Calculated properties

Ti3RhCo4Ir4 (P2/m)
functional: PBEsol
computed band-gap energy: 0.00 eV

HfTe8TiZr2 (P2/m)
functional: HSE06+D3(BJ)
computed band-gap energy: 0.00 eV

NiAs-type AlP (P63/mmc), (10-10)-oriented surface, 18.6 Å thick layer
functional: HSE06
computed band-gap energy: 0.00 eV
lab value: bulk AlP (F-43m): band gap 2.42 eV (298 K)

F6PdRb (R-3m), (11-20)-oriented surface, 7.7 Å thick layer
functional: r2SCAN
computed band-gap energy: 0.00 eV

InLaY2 (I-4m2), (100)-oriented surface, 9.5 Å thick layer
functional: vdW-DF-cx
computed band-gap energy: 0.00 eV

Ru2CuAl3 (P4/mmm), (101) surface, 11.4 Å film
functional: HSE06
computed band-gap energy: 0.00 eV

Cs2K2O4Os (C2/m), (010)-oriented surface, 6.4 Å thick layer
functional: HSE06
computed band-gap energy: 1.20 eV

MgRu5Y6 (Immm), (001)-oriented surface, 14.4 Å thick layer
functional: r2SCAN
computed band-gap energy: 0.00 eV

Al8CoCu2 (C2/m)
functional: HSE06
computed band-gap energy: 0.00 eV

AgCuSe4Y2 (Pm)
functional: HSE06
computed band-gap energy: 2.09 eV

CoGe2RuSr (I-4m2), (100)-oriented surface, 8.2 Å thick layer
functional: TM
remark: doubtful: the gap is so narrow that the bands may be crossed or inverted
computed band-gap energy: 0.14 eV

Sr2SbBr (I41/amd), (101) surface, 5.8 Å film
functional: r2SCAN
computed band-gap energy: 1.64 eV

AlC2STi4 (P-6m2), (11-20)-oriented surface, 6.2 Å thick layer
functional: HSE06
computed band-gap energy: 0.00 eV

V2WRh (P4/mmm), (110) surface, 6.4 Å film
functional: HSE06
computed band-gap energy: 0.00 eV

Nb5V (C2/m), (110)-oriented surface, 9.2 Å thick layer
functional: r²SCAN+SOC
computed band-gap energy: 0.00 eV

CoRuSn3Zr3 (P-62c)
functional: TM
computed band-gap energy: 0.00 eV

Ir2MgZn6 (R-3m)
functional: HSE12s
computed band-gap energy: 0.00 eV

Ni2YZn4 (I4/mmm), (100)-oriented surface, 9.5 Å thick layer
functional: LDA
computed band-gap energy: 0.00 eV

Hf2In3Ti4 (C2/m), (100)-oriented surface, 6.9 Å thick layer
functional: HSEsol
computed band-gap energy: 0.00 eV

AgAlLa4 (P4/mmm)
functional: HSE06
computed band-gap energy: 0.00 eV

La3RuSn, (010) slab, roughly 7 angstroms thick, using the ordered phase's crystallographic axes, outermost lanthanum atoms replaced by lutetium
functional: PBEsol+SOC
computed band-gap energy: 0.00 eV

In2Te3 (R-3c), (10-11)-oriented surface, 6.1 Å thick layer
functional: rMS-RPBEl
computed band-gap energy: 0.81 eV
lab value: bulk In2Te3 (α, F-43m): band gap 1.12 eV (thermal gap, Hall effect)

Au2PdZn6 (C2/m), (001)-oriented surface, 7.8 Å thick layer
functional: HISS
computed band-gap energy: 0.00 eV

NO3Sc3 (P21/m), (010)-oriented surface, 4.7 Å thick layer
functional: HSE06
computed band-gap energy: 3.33 eV

AuCdCs2O (P21/m)
functional: PBEsol
computed band-gap energy: 0.00 eV

Hf3Al2 (P42/mnm), (100) surface, 11.2 Å film
functional: PBEsol
computed band-gap energy: 0.00 eV

Po (R-3m), (11-20)-oriented surface, 11.9 Å thick layer
functional: HSE06
computed band-gap energy: 0.00 eV
lab value: bulk Po (β, simple rhombohedral, R-3m): band gap 0 eV (metallic, no gap)

AgBaSbSr (F-43m)
functional: PBEsol
remark: doubtful: the gap is so narrow that the bands may be crossed or inverted
computed band-gap energy: 0.10 eV

AgSe2Y (P-3m1)
functional: r2SCAN
computed band-gap energy: 1.49 eV

B2Ta3 (P4/mbm), (101)-oriented surface, 8.7 Å thick layer
functional: HSE06
computed band-gap energy: 0.00 eV

AlAu3Ga2 (Pmmn)
functional: HSE06
computed band-gap energy: 0.00 eV

As2La (P21/c), (001)-oriented surface, 10.2 Å thick layer
functional: HISS+SOC
computed band-gap energy: 0.86 eV